Ba3PaPu2O9 in C2/m by r2SCAN meta-GGA => effective mass of electrons at an angle of 20° to [101] 13 m₀, b-axis electron effective mass 47 m₀
Sr2PtAuIn4 in Amm2 by r2SCAN meta-GGA => average Bader volume of Sr 19.8 Å3, average Bader volume of Pt 28.4 Å3, average Bader volume of Au 28.6 Å3, average Bader volume of In 26.2 Å3
Sc4ZrPt5 in P4/mmm by r2SCAN meta-GGA => DOS at EF 0.68 per eV per atom
Ce2SF4 in R-3m by r2SCAN+U => electron effective mass m* 46.00 m₀
MnPdPtZn in I-4m2 by r2SCAN meta-GGA => maximum sphere-projected spin moment 4.05 Bohr magnetons
Y2FeGa in P4/mmm by r2SCAN meta-GGA => magnetic moment per atom 0.00 Bohr magnetons per atom
BaY2Zn3 in P4/mmm by r2SCAN meta-GGA => wavelength of the reflectance dip 410 nm, reflectance at the dip 45 %
Ca3Ga2Ge3O12 in Ia-3d by r2SCAN meta-GGA => 4p-projected electron count per Ge site in the occupied bands 1.0, normalized first moment of the occupied Ge 4p projected density of states about the VBM -3.54 eV, 2p-projected electron count per O site in the occupied bands 5.1, normalized first moment of the occupied O 2p projected density of states about the VBM -1.84 eV
Sr2Pd3Al5 in Ibam by r2SCAN meta-GGA => ⟨q_Bader⟩(Sr) 1.34 e, ⟨q_Bader⟩(Pd) -2.25 e, ⟨q_Bader⟩(Al) 0.81 e
Mg3Pd2Au2 in C2/m by r2SCAN meta-GGA => R(450 nm) 54 %, R(550 nm) 61 %, R(633 nm) 71 %, R(650 nm) 72 %
LiCa2NS in P4/mmm by r2SCAN meta-GGA => electron density-of-states effective mass 0.43 m₀, effective DOS Nc (T = 300 K) 7.1e+18 cm⁻³, splitting between the lowest and second-lowest conduction bands 1.08 eV, hole eff. mass 0.93 m₀, hole DOS mass mdh 4.0 m₀, 300 K effective density of valence-band states NV 2e+20 cm⁻³
LaMoN3 in Pm by HSE06 hybrid DFT => calculated minimum direct band gap 1.85 eV, calculated band gap with SOC 0.96 eV